Computed values

- monoclinic Na2Tl2IrO6 (space group C2/m, No. 12): r2SCAN formation energy from the elements -1.12 eV/atom